formula & symmetry & case & functional & remark & result \\
\hline
BaSrCu₂S₂F₂ & P4mm, No. 99 & - & r2SCAN + SOC & - & undoped Seebeck coefficient (900 K) -638 μV/K \\
Bi₂Se₂S & R-3m, No. 166 & hole carriers & r2SCAN + SOC & The undoped crystal's own electrons and holes change the coefficient by 10 μV/K or more up to 10¹⁸ per cm³ at 300 K, up to 10¹⁹ at 600 K and up to 10²⁰ at 900 K, and the second set's often at heavier doping and lower temperature too. Those values, of which some even have their sign reversed, hang on the gap, and on giving electrons and holes the same relaxation time. r2SCAN usually makes a gap too narrow. HSE06 gives these bands a gap of 0.13 eV & Seebeck coefficient at 900 K (doping 1e+18 per cm³) -14 μV/K; Seebeck coefficient at 900 K (doping 1e+19 per cm³) 60 μV/K \\
V₄Cr₃ & R-3m, No. 166 & - & r2SCAN + SOC & - & magnetic anisotropy constant 0.17 MJ/m³; magnetic anisotropy energy 0.023 meV per magnetic atom \\
SbI₃/PbFI van der Waals heterostructure & - & - & r2SCAN+rVV10 with HSE06 band edges & - & electron barrier from the lower sheet into the upper 0.158 eV \\
Cr2Rh6Pt & C2/m & - & DFT-r2SCAN & - & field gradient Vzz (Pt) -7.26 ×10²¹ V/m²; field gradient's asymmetry (Pt) 0.06 \\
Gd₃GaO₆ & Cmc2₁, No. 36 & Gd 3d5/2 core level & DFT-HSE06 & - & binding energy from the valence band top 1179.56 eV \\
Ba₁₀TiRu₄O₂₀ & Fmm2, No. 42 & - & DFT-r2SCAN & - & rms displacement along one axis at 0 K (Ba) 0.035 Å; rms displacement along one axis at 0 K (Ti) 0.039 Å; rms displacement along one axis at 0 K (Ru) 0.030 Å; rms displacement along one axis at 0 K (O) 0.060 Å \\
NbNi₂Pt₈ & C2/m, No. 12 & - & r2SCAN + SOC & - & magnetic anisotropy constant 0.76 MJ/m³; magnetic anisotropy energy 0.39 meV per magnetic atom; magnetic anisotropy field 9.2 T; magnetic hardness parameter 4.71; bound on the energy product 9 kJ/m³ \\
BaCr(PO₄)₂ & P-3, No. 147 & - & r2SCAN + SOC & - & orbital moments (spins along a, Cr) -0.037 μB \\
Bi₃SbO₇ & P-1, No. 2 & substitutional tungsten impurity at the antimony site, 1a position (0, 0, 0), optimal growth conditions for forming this defect & r2SCAN with HSE06 band edges & - & formation energy with Fermi level at valence band top (charge +1) -1.91 eV; formation energy with Fermi level at valence band top (charge 0) 0.71 eV; formation energy with Fermi level at valence band top (charge -1) 3.64 eV \\
InS & Pnnm & Cl on S's site, in the growth that favours it most & r2SCAN with HSE06 band edges & - & formation energy with Fermi level at valence band top (charge -1) 3.07 eV \\
ZnSiO₃(100) (C2/c) grown on InSe(0001) (P6₃/mmc) & - & - & r2SCAN+rVV10 & - & work of separation 0.38 J/m² \\
Y₄C₂O & Imma, No. 74 & - & DFT-r2SCAN & - & states at the Fermi level 0.24 per eV per atom \\
Zr2Pd3Au3 & R32 & 197Au Mössbauer spectrum & DFT-r2SCAN & - & quadrupole splitting (Au) -2.23 mm/s; field gradient Vzz (Au) -21.0 ×10²¹ V/m²; field gradient's asymmetry (Au) 0.01 \\
GaN(0001) covered by CuTe & - & - & DFT-r2SCAN & - & interface energy 1.22 J/m² \\
TiSi₂(010) (Cmcm) grown on ZrN(100) (Fm-3m) & - & - & r2SCAN+rVV10 & the work of separation and contact potential missed their lab checks & work of separation 2.11 J/m²; contact potential 2.82 eV \\
Ni(VO)₂(PO₄)₂·4H₂O & I4/m, No. 87 & 300 K & r2SCAN+U & - & lattice thermal conductivity within one 100 nm grain (a) 4.6 W/(m K); lattice thermal conductivity within one 100 nm grain (b) 4.6 W/(m K) \\
V₃TeBr₄Cl₃ & P1, No. 1 & - & r2SCAN+U+rVV10 & - & electrons per atom (filled shells, V 3d) 3.5; band centre from the valence band top (filled shells, V 3d) -1.89 eV; electrons per atom (filled shells, Te 5s) 1.9; band centre from the valence band top (filled shells, Te 5s) -10.07 eV; electrons per atom (filled shells, Te 5p) 4.3; band centre from the valence band top (filled shells, Te 5p) -1.33 eV \\
CdS₂O₇ & P2₁/c, No. 14 & 300 K & DFT-r2SCAN & - & lattice thermal conductivity within one 100 nm grain (a) 1.1 W/(m K); lattice thermal conductivity within one 100 nm grain (c) 0.86 W/(m K) \\
SrAu₂P₄ & Fddd, No. 70 & - & DFT-r2SCAN & - & field gradient Vzz (Au) -75.8 ×10²¹ V/m²; field gradient's asymmetry (Au) 0.10 \\
Ba₄Pt₃Ge & Pmm2, No. 25 & - & DFT-r2SCAN & - & field gradient's asymmetry (Ge) 0.73 \\
Ti₄Nb₂In & C2/m, No. 12 & - & DFT-r2SCAN & - & Curie temperature 267 K; mean field temperature 532 K; Curie Weiss temperature 529 K; magnon bandwidth 643 meV \\
Ti2Fe3Ge & P63/mmc & - & r2SCAN + SOC & - & magnetic anisotropy constant -0.15 MJ/m³; magnetic anisotropy energy -0.025 meV per magnetic atom \\
YInO₃ & P6₃cm, No. 185 & substitutional manganese impurity at the indium site & r2SCAN with HSE06 band edges & further charges may be stable & transition level above valence band (+2/+1) 0.87 eV; transition level below conduction band (+2/+1) 2.70 eV; transition level above valence band (+1/0) 1.43 eV; transition level below conduction band (+1/0) 2.14 eV; transition level below conduction band (0/-1) 0.17 eV \\